| crystal | system | method | remark | result |
|---|---|---|---|---|
| bare Ir(111) | gain peak (mostly the C-C stretch of CH3 bonded to C) in the infrared difference spectrum (after less before, reacting groups only, field normal to the surface, 20 cm-1 line width) of the step Pt(MeCp)Me3 → Pt(MeCp)Me2* + Me*, 1.0 nm² cell | r2SCAN+rVV10 | not checked against measurements; other bonds also changed, which the equation doesn't show; the product may have lower forms | increase in IIR per cell, reported as one line of the same peak amplitude 6.6 km/mol |
| hydroxylated wurtzite ZnO(0001) with a bridging OH density of 5.6 × 10¹⁴ cm⁻² | surface Zn atom (bonded to 3 O, and to O of the adsorbate; 1.5 Å below the adsorbate-free surface's top heavy atom) beside the adsorbed product of the step O-Sn(iPr)(NMe2)2* + H2O → O-Sn(iPr)(NMe2)(OH)* + HNMe2 (earlier: Sn(iPr)(NMe2)3 binds at O-H and loses NMe2 as HNMe2), coverage = 0.92/nm2 | HSE06 ΔSCF on r2SCAN+rVV10 geometries | its lab check passed, but had no case like this; the slab has an unscreened polarization field; the slab's own field lowers the top's lines by roughly 0.2 eV against the substrate's; the product may have lower forms | Zn 2p3/2 core-level shift with respect to the substrate line -0.06 eV |
| InGaZnO4 | recoiling O atom, layered, Ga/Zn-ordered structure, axes b < a < c, bonded to 3 In and 1 Zn, 182-atom cell at 0 K, kicked along [-0.74 1 -0.52], 51° from pointing at a bonded neighbour, on a line that passes 0.7 Å from the Ga atom 3.8 Å ahead | r2SCAN molecular dynamics | this method missed its lab check in oxides; may be off, as a trajectory didn't conserve energy well; may depend on the k-points and the cell's size; from the kinematics of one head-on collision with a free atom | kinematic threshold energy Eth of incident Xe ions for any lasting lattice damage 42.3 eV; threshold electron energy for any lasting knock-on damage 108 keV |
| amorphous Ga-Zn oxide (Ga:Zn = 1:1) | Ga atom (neighbours O at 1.80, 1.83 and 1.89 Å; H at 1.65 Å; nearest metal Zn at 3.11 Å; 1.65 Å from the defect) at an O vacancy holding one H (charge -1; as H on metal; the missing O was bonded to 2 Ga and 2 Zn; nearest metals Ga at 1.7 Å, Zn at 2.1 Å, Ga at 2.3 Å, Zn at 2.4 Å and Zn at 2.8 Å) | HSE06 ΔSCF on r2SCAN geometries | not checked against measurements; a learned potential made the glass; it may ionize in a larger cell; metals trap two of the electrons; without the cell's charged background, about 0.2 eV higher per unit of positive charge | Ga 2p core-level binding energy shift relative to the Ga average in the defect-free film -0.21 eV |
| Cl-for-O substitution in amorphous Ga-Zn oxide with 5 Ga to every 1 Zn | O site, d(Ga–O) = 1.81, 1.92 Å and d(Zn–O) = 2.02 Å in the defect-free cell | r2SCAN | a learned potential made the glass; not checked against measurements; one site in one model | Fermi level, counted upwards from the conduction band minimum, at which the ion takes two electrons and parts into a neutral O vacancy and a distant ion (charge +1) 0.10 eV |
| AlN (aluminium nitride) | nearest-neighbor Zn_Al–H_i pair, charge -1, spin 1/2, about Cs symmetry, nucleus: Al with 4 N at 1.84 to 1.91 Å, 3.9 Å from the atom with the most spin, mean of 2 alike | HSE06 | this charge is never the stable one | ²⁷Al quadrupolar coupling constant -3.95 MHz; asymmetry parameter of the electric-field-gradient (EFG) tensor 0.46; site spin magnetisation (Voronoi-cell integration) 0.014 electrons; local s-channel spin population (PAW-sphere projection) 0.004 electrons; p contribution to the site's PAW-sphere spin magnetisation 0.008 electrons; atomic d spin population ρd (PAW sphere) 0.002 electrons |
| Cu(111) (clean surface) | C atom (bonded to 2 H, N and C) of intact adsorbed (3-aminopropyl)triethoxysilane, coverage = 0.67/nm2 | r2SCAN on r2SCAN+rVV10 geometries | - | Q_Bader of C (ground state) 0.29 e; C Bader charge (core-hole state, incl. hole charge) -0.76 e; Bader electrons gained by the adsorbate upon core-hole creation (overestimates the charge transfer) 0.38 |
| bare GaN(10-10) | Ga atom (bonded to 3 C, and to N of the surface) of intact adsorbed GaMe3, coverage 1.01 per nm² | r2SCAN ΔSCF on r2SCAN+rVV10 geometries | not checked against measurements; at best metastable, as a reacted form is lower | ΔBE(Ga 2p3/2) relative to Ga bonded to 3 C in GaMe3(g) -2.26 eV; initial state contribution to the Ga 2p3/2 XPS shift relative to Ga bonded to 3 C in GaMe3 vapour -0.58 eV; ΔEFS, final-state Ga 2p3/2 shift relative to Ga with 3 C neighbors in free Ga(CH3)3 -1.68 eV |